DFT results

r2SCAN gives an O atom (bonded to 2 Ga and 1 Zn; 2.12 Å from the defect) at interstitial H (charge +1; as a hydroxyl; nearest metals Zn at 2.4 Å, Ga at 2.4 Å, Ga at 2.5 Å, Zn at 2.6 Å and Ga at 2.7 Å) in a-GaZnO (Ga:Zn = 2:1) (remark: such values missed their lab check; a learned potential made the glass) a ¹⁷O QCC (C_Q) of 4.69 MHz and an asymmetry parameter η of the electric field gradient tensor of 0.57.

HSE06 ΔSCF on r²SCAN+rVV10 geometries gives a C atom (bonded to H and 3 C; one of 3 alike) of intact adsorbed Al(iBu)3 on hydroxylated α-cristobalite SiO2(101) (single silanols, 4.9 OH/nm²) (θ = 0.61 nm⁻²) (remark: not checked against measurements) a core-level C 1s binding-energy shift (relative to C bonded to H and 3 C in gaseous Al(iBu)3) of -0.64 eV.